Simulation summary

Al<sub>8</sub>Cu<sub>4</sub>Ho (I4/mmm) / r2SCAN meta-GGA / reflectance (450 nm) 67 % / reflectance (550 nm) 65 % / reflectance (633 nm) 63 % / reflectance (650 nm) 63 %
ordered In<sub>0.5</sub>Ga<sub>2.5</sub>As<sub>2</sub> (R3m) / r2SCAN+rVV10 / reflectance (450 nm) 42 % / reflectance (550 nm) 36 % / reflectance (633 nm) 33 % / reflectance (650 nm) 33 %
HfNi5P4 (Immm) / r2SCAN meta-GGA / reflectance (450 nm) 45 % / reflectance (550 nm) 50 % / reflectance (633 nm) 49 % / reflectance (650 nm) 49 %
AlLa<sub>2</sub>Ru<sub>3</sub> (P6<sub>3</sub>/mmc) / r2SCAN meta-GGA / reflectance (450 nm) 57 % / reflectance (550 nm) 63 % / reflectance (633 nm) 61 % / reflectance (650 nm) 61 %
Mg<sub>2</sub>Pt<sub>3</sub>Sn<sub>2</sub> (R3m) / r2SCAN meta-GGA / reflectance (450 nm) 39 % / reflectance (550 nm) 54 % / reflectance (633 nm) 61 % / reflectance (650 nm) 62 %
CuIn<sub>4</sub>Mg (I4/mcm) / r2SCAN meta-GGA / reflectance (450 nm) 83 % / reflectance (550 nm) 83 % / reflectance (633 nm) 82 % / reflectance (650 nm) 82 %
Ag<sub>5</sub>PdY<sub>6</sub> (Cmmm) / r2SCAN meta-GGA / reflectance (450 nm) 33 % / reflectance (550 nm) 41 % / reflectance (633 nm) 48 % / reflectance (650 nm) 52 %
C<sub>4</sub>Hf<sub>3</sub>Nb (Cmmm) / r2SCAN meta-GGA / reflectance (450 nm) 40 % / reflectance (550 nm) 40 % / reflectance (633 nm) 36 % / reflectance (650 nm) 35 %
Ag7Zn (Fm-3m) / r2SCAN meta-GGA / reflectance (450 nm) 70 % / reflectance (550 nm) 92 % / reflectance (633 nm) 93 % / reflectance (650 nm) 94 %
Nb<sub>3</sub>Ta<sub>2</sub>W<sub>2</sub> (C2/m) / r2SCAN meta-GGA / reflectance (450 nm) 53 % / reflectance (550 nm) 54 % / reflectance (633 nm) 56 % / reflectance (650 nm) 56 %
Hf2ZrNb (P4/mmm) / r2SCAN meta-GGA / reflectance (450 nm) 40 % / reflectance (550 nm) 47 % / reflectance (633 nm) 61 % / reflectance (650 nm) 64 %
C<sub>4</sub>Nb<sub>5</sub>Ti (C2/m) / r2SCAN meta-GGA / reflectance (450 nm) 48 % / reflectance (550 nm) 50 % / reflectance (633 nm) 52 % / reflectance (650 nm) 53 %